First-principles data

Crystal, Symmetry, System, Functional, Remark, Surface energy [J/m2]
ZrNH(110) slab, F4̄3m, t_film = 3.5 Å, HSE, -, 1.1
MgAgSn(110) slab, F4̄3m, t_film = 18.2 Å, r²SCAN+SOC, doubtful: it includes the strain energy of another functional's geometry, 0.8
SrPt2CuSi2, P-3m1, "(10-10) surface, 7.2 Å film", MACE-MPA-0 (machine-learned potential), -, 1.3
HfTi₂Si₂(101) slab, P4/mbm, t_film = 6.0 Å, PET-OMat-S (machine-learned potential), -, 2.2
Ti₅AlSn₂(101) slab, I4/mcm, t_film = 11.5 Å, r²SCAN, -, 1.8
Zr₂RuPd(110) slab, P4/mmm, t_film = 4.6 Å, GGA-PBEsol, -, 1.6
Na₄CdAs₂(112̄0) slab, R3̄m, t_film = 12.8 Å, LDA, doubtful: it includes the strain energy of another functional's geometry, 0.4
CrCoP(010) slab, Pnma, t_film = 7.0 Å, r²SCAN, doubtful: it includes the strain energy of another functional's geometry, 2.2
Ir4Co, I4/m, "(110) surface, 8.4 Å film", GGA-PBEsol, -, 3.5
iron pernitride(010) slab, Pnnm, t_film = 4.6 Å, r²SCAN+rVV10, -, 1.2
Sc2CoGa, Fm-3m, "(110) surface, 9.0 Å film", LDA, not the ground state; doubtful: it includes the strain energy of another functional's geometry, 1.4
NaCl-type stannous selenide(001) slab, -, t_film = 14.9 Å, LDA, doubtful: it includes the strain energy of another functional's geometry, 0.3
TiAl₂(010) slab, Pmmn, t_film = 9.4 Å, SevenNet-0 (machine-learned potential), -, 1.2
Sr₂VN₃(001) slab, C2/c, t_film = 12.2 Å, HSE, -, 1.0
FePt4Ni3, I4/mmm, "(100) surface, 7.6 Å film", EAM (force field), -, 2.5
NaYTl₂Cl₆(112̄0) slab, R3̄, t_film = 11.3 Å, LAK, doubtful: it includes the strain energy of another functional's geometry, 0.3
tin monoarsenide(101̄0) slab, P6₃/mmc, t_film = 13.7 Å, HSE, doubtful: it includes the strain energy of another functional's geometry, 0.5
L12 PdCu3, Pm-3m, "(311) surface, 4.4 Å film", MEAM (force field), -, 1.5
CeSn(101̄0) slab, P6₃/mmc, t_film = 15.1 Å, r²SCAN, -, 0.8
Y₆As₅Bi(010) slab, C2/m, t_film = 6.2 Å, MACE-MPA-0 (machine-learned potential), -, 1.4
Hf3Ru2Pd, P4/mmm, "(101) surface, 12.1 Å film", BEEF-vdW, doubtful: it includes the strain energy of another functional's geometry, 2.3
Pd₆Cu₅Ge(010) slab, Cmmm, t_film = 12.6 Å, r²SCAN, -, 1.6
ZrCr2Al4, I4/mmm, "(101) surface, 7.9 Å film", SevenNet-l3i5 (machine-learned potential), -, 1.6
Zr₃Ti₃SiAs₂(101̄0) slab, P6̄2m, t_film = 17.9 Å, HSE, doubtful: it includes the strain energy of another functional's geometry, 2.0